Computed values

| Crystal | Symmetry | experiment | Theory | Diffusion Monte Carlo cohesive energy [eV atom⁻¹] |
|---|---|---|---|---|
| Suzuki-type MgLi₆Br₈ | Fm3̄m | - | diffusion Monte Carlo on cohesion (with LDA's fixed nodes) | 3.28 |
| KClO₂ | Cmcm | - | diffusion Monte Carlo on cohesion (with LDA's fixed nodes) | 2.58 |
| SiSeS | P21/c | - | diffusion Monte Carlo on cohesion (with LDA's fixed nodes) | 4.04 |
| Ba2SiTe4 | P21/m | - | diffusion Monte Carlo on cohesion (with LDA's fixed nodes) | 3.844 |
| CaSO₄ | Pnma | CaSO4 (Cmcm): cohesive energy = 2887.8 kJ/mol (298 K, enthalpy of atomisation at 298.15 K) | diffusion Monte Carlo on cohesion (with LDA's fixed nodes) | 4.97 |
| Ba₈As₅H | C2 | - | diffusion Monte Carlo on cohesion (with LDA's fixed nodes) | 3.55 |
| MgBa₂Si₂O₇ | P4̄2₁m | - | diffusion Monte Carlo on cohesion (with LDA's fixed nodes) | 6.11 |
| HPOCl₃AsF₆ | Pnma | - | diffusion Monte Carlo on cohesion (with LDA's fixed nodes) | 3.37 |
| SiTeS | C2/m | - | diffusion Monte Carlo on cohesion (with LDA's fixed nodes) | 3.74 |
| SiP | P63/mmc | - | diffusion Monte Carlo on cohesion (with LDA's fixed nodes) | 4.18 |
| Al₂SrSe₄ | Cccm | - | diffusion Monte Carlo on cohesion (with LDA's fixed nodes) | 4.23 |
| CsBaF3 | R3c | - | diffusion Monte Carlo on cohesion (with LDA's fixed nodes) | 4.63 |